DFT results

[LAK on r²SCAN geometries] amorphous InGaZnO₄ quenched at 270 K/ps, In atom (bonded to 5 O; 3.02 Å from the defect) at an O vacancy (charge 0; the missing O was bonded to 2 In and 1 Ga; nearest metals Ga at 1.1 Å, In at 2.0 Å, In at 3.0 Å, Zn at 3.2 Å and In at 3.6 Å) (remark: such values missed their lab check, which had only other elements; a learned potential made the glass; includes a lasting rearrangement of the glass): quadrupole coupling C_Q of ¹¹⁵In = 118 MHz
[DFT-r2SCAN] amorphous 2:1:1 indium-gallium-zinc oxide, In atom (bonded to 5 O; 3.96 Å from the defect) at an O vacancy holding one H (charge +1; as H on metal; the missing O was bonded to 1 In, 1 Ga and 1 Zn; nearest metals Ga at 1.8 Å, In at 2.3 Å, Zn at 2.6 Å, Ga at 3.3 Å and Zn at 3.5 Å) (remark: such values missed their lab check, which had only other elements; a learned potential made the glass): quadrupole coupling C_Q of ¹¹⁵In = -348 MHz, field-gradient asymmetry η = 0.28
[HSE06 on r²SCAN geometries] amorphous In-Zn mixed oxide with a molar In-to-Zn ratio of 1:1, In atom (bonded to 5 O; 2.86 Å from the defect) at interstitial H (charge -1; as a hydroxyl; nearest metals In at 2.7 Å, In at 2.7 Å, In at 2.9 Å, In at 3.1 Å and Zn at 3.1 Å) (remark: such values missed their lab check, which had only other elements; a learned potential made the glass; it may ionize in a larger cell; metals trap two of the electrons, and in HSE06 such forms are almost never as stable as charge +1; includes a lasting rearrangement of the glass; the sign means little, as η is near 1): quadrupole coupling C_Q of ¹¹⁵In = 137 MHz
[LAK on r²SCAN geometries] amorphous In-Ga mixed oxide with a molar In-to-Ga ratio of 3:1, In atom (bonded to 5 O at 2.05 to 2.14 Å), melt-quench model no. 1, without defects (remark: such values missed their lab check, which had only other elements; a learned potential made the glass): quadrupole coupling C_Q of ¹¹⁵In = -59 MHz
[HSE06 on r²SCAN geometries] amorphous 4:2:3 indium-gallium-zinc oxide, In atom (bonded to 5 O; 3.87 Å from the defect) at an O vacancy (charge 0; the missing O was bonded to 4 In; nearest metals In at 2.2 Å, In at 2.2 Å, In at 2.4 Å, In at 2.4 Å and In at 3.1 Å) (remark: such values missed their lab check, which had only other elements; a learned potential made the glass): quadrupole coupling C_Q of ¹¹⁵In = 270 MHz
[r²SCAN with semicore states] a-In₂O₃, In atom (bonded to 6 O at 2.09 to 2.36 Å), melt-quench model no. 1, without defects (remark: such values missed their lab check, which had only other elements; a learned potential made the glass; the sign means little, as η is near 1): quadrupole coupling C_Q of ¹¹⁵In = 164 MHz
[DFT-r2SCAN] amorphous 3:1:2 indium-gallium-zinc oxide, In atom (bonded to 6 O; 3.55 Å from the defect) at an O vacancy holding one H (charge +1; as H on metal; the missing O was bonded to 3 In and 1 Zn; nearest metals Zn at 1.7 Å, In at 2.2 Å, In at 2.5 Å, In at 2.6 Å and In at 3.4 Å) (remark: such values missed their lab check, which had only other elements; a learned potential made the glass; includes a lasting rearrangement of the glass): quadrupole coupling C_Q of ¹¹⁵In = -84 MHz, field-gradient asymmetry η = 0.79
[LAK on r²SCAN geometries] amorphous 2:2:1 indium-gallium-zinc oxide, In atom (bonded to 5 O at 2.05 to 2.57 Å), melt-quench model no. 2, without defects (remark: such values missed their lab check, which had only other elements; a learned potential made the glass): quadrupole coupling C_Q of ¹¹⁵In = 253 MHz